Calculated properties

Crystal	Symmetry	System	Theory	Remark	Result
gaseous AlMe(Me-amd)	-	name: (N,N'-dimethylacetamidinato)(methyl)aluminium	binary-encounter-Bethe (BEB) theory on G0W0 levels//ωB97X-D3(BJ)	not checked against measurements	electron impact energy at maximum σ_ion 69 eV
(Sr, Zr) co-substituted perovskite BaTiO3 (4 Sr on Ba sites and 4 Zr on Ti sites per 8 formula units)	-	single SQS realization, relaxed to zero stress then held at constant strain, P1 symmetry, a ≤ b ≤ c in the pseudocubic frame, monodomain state at 0 K	DFT-LDA	the same calculation in r2SCAN+rVV10 missed its lab check; the cell is polar, so this may be a frozen ferroelectric's response	minimum eigenvalue of the total (electronic + ionic) dielectric tensor 53.8; middle principal value of the diagonalised static permittivity tensor 61.4; largest principal component of the total (electronic + ionic) static dielectric tensor 73.4
porous OSG (SiCOH) with CH3/Si = 2/3 (Si27C18O45H54 cell)	-	reaction Si-CH3 + CH3OH → Si-OCH3 + CH4 of one molecule with one Si-CH3 bond, one site picked for a low-lying TS, d(Si–C) = 1.84 Å, attacked Si bound to 3 O + 1 C, leaving C to 3 H + 1 Si, ∠Si–C–X = 110°, 111°, 111°	r2SCAN+rVV10	barely checked against measurements; the glass is a bond-switching model; probably about 0.2 eV too low, to judge by coupled cluster on molecules	transition state energy ETS (referenced to the free gas and pristine glass) 1.49 eV; barrier height from the molecule's lowest-energy configuration adjacent to the bond 2.01 eV
amorphous In-Ga-Zn-O (In:Ga:Zn = 1:3:6)	-	Zn atom (bonded to 4 O; 2.42 Å from the defect) at interstitial H (charge +1; as a hydroxyl; nearest metals Zn at 2.4 Å, Zn at 2.4 Å, Zn at 2.5 Å, In at 2.8 Å and Ga at 2.8 Å)	HSE06 on r2SCAN geometries	such values missed their lab check; a learned potential made the glass; includes a lasting rearrangement of the glass	⁶⁷Zn quadrupole coupling C_Q (eQV_zz/h) 11.6 MHz
hexagonal La2O3	P-3m1, no. 164	pair made of an interstitial hydrogen atom and aluminum at the lanthanum position (H(i)–Al(La)), charge +1, C1 but nearly Cs symmetry, local vibrational mode: the 5th highest of 7, mainly a stretch of O-Al	r2SCAN meta-GGA	its lab check passed, but had no case like this	harmonic wavenumber 668 1/cm; ¹⁸O-labelled mode wavenumber in the harmonic approximation (label replacing one ¹⁶O at 1.80 Å from the Al of the defect) 652 1/cm
otherwise clean GaAs(001)-c(4×4)α	-	reaction C2H5* + H* → C2H6(g) (recombinative desorption) at the two atoms of one dimer (Ga-C2H5 and As-H), the dimer is the middle one of its block, 1.28 nm² cell	r2SCAN+rVV10	the surface rearranged as it relaxed	zero-point energy correction to the activation energy -0.06 eV; zero-point correction to ΔE_rxn, to the separated products 0.06 eV
Os	P63/mmc, no. 194	vacancy-assisted nickel migration, substitutional on the Os site, paired with V_Os	RPBE on r2SCAN geometries	not checked against measurements	barrier to migration parallel to the (001) plane 2.65 eV; upper limit on the migration energy for diffusion in all three dimensions 2.79 eV; E_saddle,max (solute hops) − E_min (solute–vacancy pair) 1.75 eV; impurity–vacancy binding energy (positive if attractive) 0.21 eV
interstitial nitrogen just below the copper (111) surface	-	least tightly bound of 3 adsorbed N per cell (5.9 per nm²), incorporated at its most favorable site 2.15 to 4.3 Å into the slab, with the others kept on the surface	rev-vdW-DF2	this method missed its lab check on pure metals; this atom moved to a lower site on the surface, so it may no longer be the most weakly bound; a whole plane shifted sideways, so it may depend on the slab's size; reference state: metastable, as a structure with two adatoms bonded lies lower	energy relative to the adsorbed state N* 0.45 eV
polar Pca2₁ HfO2 containing La on 6.25% of cation sites together with compensating O-site vacancies on 1.56% of O sites	-	(111) thin film, -1% epitaxial strain, one Hf30La2O63 SQS supercell, lowest unconstrained path found for ferroelectric switching of 32 f.u.	r2SCAN+rVV10	-	transition-state volume per cation 33.52 Å3; calculated band-gap energy (at the transition state) 4.05 eV
Sc-Al compound ScAl	Pm-3m, no. 221	freestanding 0.72-nm-thick (110)-oriented thin film, 3 atomic layers thick, [001] transport direction, T = 300 K	RPBE on rescaled r2SCAN geometries	not checked against measurements	width-normalised Sharvin conductance GSh/W 6.33 G₀/nm; Sharvin conductance per unit cross section GSh/A 0.678 ×10¹⁵ S/m²; bulk-normalized ballistic conductance per area 1.79; conductivity ratio σ/σ_bulk assuming equal, constant relaxation times 1.35
isolated In adatom at the A step of stepped Co(0001) (square microfacet)	-	-	transition-state theory on RPBE	the same calculation in r2SCAN+rVV10 missed its lab check on barriers	edge-diffusion jump rate per path along the base of the step at 25 °C 1.4e+10 s⁻¹; edge-diffusion jump rate per path along the base of the step at 100 °C 3.4e+10 s⁻¹
reaction Ti(HN(CH3)2)(N(CH3)2)(NH2)(Cp)* → Ti(N(CH3)2)(NH2)(Cp)* + HN(CH3)2* on N/Ti-terminated TiN(100)	-	-	rev-vdW-DF2	this method puts whole depositions too far uphill	reaction energy E_rxn, non-interacting separate adsorbates -1.55 eV